Simulation summary

## gaseous WCl5(SMe2), name: pentachloro(dimethyl sulfide)tungsten
ωB97X-D3(BJ) results
largest ∠Cl–W–S: 179 deg